Formula	System	Method	Remark	Binding energy of occupied level 1 (counted from the highest, with levels of like energy grouped) [eV]	Binding energy of occupied level 2 (counted from the highest, with levels of like energy grouped) [eV]	Binding energy of occupied level 3 (counted from the highest, with levels of like energy grouped) [eV]	Binding energy of occupied level 4 (counted from the highest, with levels of like energy grouped) [eV]	Binding energy of occupied level 5 (counted from the highest, with levels of like energy grouped) [eV]	Binding energy of occupied level 6 (counted from the highest, with levels of like energy grouped) [eV]
gaseous Ti(C5Me5)(OMe)	name: methoxo(pentamethylcyclopentadienyl)titanium	G0W0@ωB97X-D3(BJ)//ωB97X-D3(BJ)	not checked against measurements	5.6	6.6	8.0	9.9	11.6	11.6
gaseous Se(OEt)	name: ethoxoselenium	G0W0@ωB97X-D3(BJ)//ωB97X-D3(BJ)	not checked against measurements	8.8	9.2	9.5	11.4	12.2	12.3